formula & space group & case & experiment & theory & remark & result \\
\hline
Si₇Ge & P4̄3m & - & - & LDA & - & bulk modulus 94 GPa \\
Sn₄GeSiO₈ & P3m1 & - & - & RPBE & - & calculated smallest direct gap 1.409 eV \\
SrAl2HfO6 & P4/mmm & - & - & PBE & - & volume 10 Å³/atom \\
RbAgO & I4/mmm & (001) biaxial strain, ε = -0.5% & - & PBEsol & - & energy relative to the unstrained cell 0.291 meV/atom; mean in-plane stress, positive in tension -0.326 GPa \\
Ti₂MoN₃ & P3̄m1 & 3 GPa & - & SevenNet-0 (machine-learned potential) & - & volume 10 Å³/atom \\
IrPdGeSi & Pmn2₁ & - & - & PBE & - & volume 16 Å³/atom \\
W2SSe3 & P3m1 & -1.2% biaxial strain in the (0001) plane & - & GFN1-xTB (tight binding) & doubtful: it relaxed to a cell whose proportions differ from the given one's by over 8% & hole mass (harmonic mean over directions) 0.861 m_e; energy relative to the unstrained cell 3.595 meV/atom; mean in-plane stress, positive in tension -2.675 GPa \\
Mn₃Ni₃SbP₂ & P6̄ & - & - & r2SCAN & doubtful: it includes the strain energy of another functional's geometry & energy of formation -0.4 eV/atom \\
HfTiGe₂ & Amm2 & - & - & WC & - & calculated band gap 0.0 eV \\
HfSeS & P-3m1 & +3% biaxial strain in the (0001) plane & - & LDA & - & hole mass (harmonic mean over directions) 0.252 m_e; energy relative to the unstrained cell 16.47 meV/atom; mean in-plane stress, positive in tension 4.110 GPa \\
HfGeNb₂O₈ & Pmm2 & - & - & rVV10 & - & volume 11 Å³/atom \\
Cd2SSe & P3m1 & +1.5% uniaxial strain along [0001], other dimensions held & - & MACE-MPA-0+D3(BJ) (machine-learned potential) & - & lowest optical phonon at the zone centre (negative if imaginary) 34.79 cm⁻¹ \\
Zn2SSe & P-4m2 & +0.8% biaxial strain in the (110) plane & - & GW (G₀W₀@PBEsol) & - & calculated smallest direct gap 2.317 eV \\
Cu8SbAs3 & Amm2 & - & - & PBE & - & energy of formation 0.0 eV/atom \\
B₄AlNP₄ & R3m & - & - & r2SCAN & - & mean electron mass 0.36 m_e \\
PdPtGeSi & Pm & - & - & PBE & - & mean distance from the Pd site to its 10 nearest neighbours 2.734 Å \\
Pb2ZrTiO6 & Pmm2 & +0.5% biaxial strain in the (100) plane & - & PBEsol & - & volume 14 Å³/atom \\
Ta₂MoRu₃Si₃ & Amm2 & - & - & rSCAN & - & calculated band gap 0.0 eV \\
HfWN2 & P-6m2 & - & - & r2SCAN & - & volume 11 Å³/atom \\
InAl4P5 & R3m & - & - & PBE & - & transverse speed of sound in a polycrystal 3.878 km/s; elastic Debye temperature 459.1 K \\
orthorhombic perovskite CaMnO₃ & - & AFM, alternating (010) planes & CaMnO3 (orthorhombic perovskite, Pnma): ordered moment 2.75 μB (for Mn) & PBE & - & largest spin moment on one atom 2.624 μB; energy relative to the ferromagnetic start -33.83 meV per Mn atom \\
Cu₂Cr₂PAs & P4mm & strained +5.4% in shear between [110] and [001] & - & PBEsol & - & net moment 0.0 μB/atom \\
Si₅Ge₂Sn₃ & Cm & (001) biaxial strain, ε = +2% & - & LDA & doubtful: the k-mesh, or the interpolation on it, may be too coarse & density of states within about 0.2 eV of the Fermi level 0.056 states/eV per atom \\
SrTe₂ & I4/mcm & - & - & PBEsol & - & shear modulus (Hill average) 21.17 GPa; Young's modulus (Hill average) 53.30 GPa; elastic constant C11 60.92 GPa; elastic constant C12 40.29 GPa; elastic constant C13 20.65 GPa; elastic constant C33 53.03 GPa \\
Pb₄S₃Se & R3̄m & (0001) biaxial strain, ε = -3% & - & optB88-vdW & - & energy relative to the unstrained cell 13.07 meV/atom; mean in-plane stress, positive in tension -2.530 GPa \\
ZrSi₂C₂Sn & P3m1 & - & - & PET-OMat-S (machine-learned potential) & without LO-TO splitting & top optical phonon 864 cm-1 \\
NaNbOH3 & P-1 & - & - & SevenNet-l3i5 (machine-learned potential) & doubtful: it relaxed to a cell whose proportions differ from the given one's by over 8% & bulk modulus 31 GPa \\
PdNiAl4 & P4/mmm & - & - & PET-OMat-S (machine-learned potential) & - & bulk modulus 110 GPa \\
Sn₂S₂SeTe & P3m1 & biaxially strained by +2% in the (0001) plane, cell otherwise fixed & - & r2SCAN+rVV10 & - & density of states within about 0.2 eV of the Fermi level 0.195 states/eV per atom \\
Co₂NI & P3m1 & - & - & MACE-MPA-0 (machine-learned potential) & - & elastic constant C44 20.60 GPa; Poisson's ratio (Hill average) 0.337; longitudinal speed of sound in a polycrystal 3.366 km/s; transverse speed of sound in a polycrystal 1.667 km/s; elastic Debye temperature 220.2 K \\
Sb₂SSeI₂ & Pmn2₁ & +2.4% strain applied along the [010] axis & - & MACE-MPA-0+D3(BJ) (machine-learned potential) & - & energy relative to the unstrained cell 1.372 meV/atom; uniaxial stress, positive in tension 0.582 GPa \\
GaS & - & sheet & - & PBE & - & mean in-plane Young's modulus of the sheet 78.15 N/m \\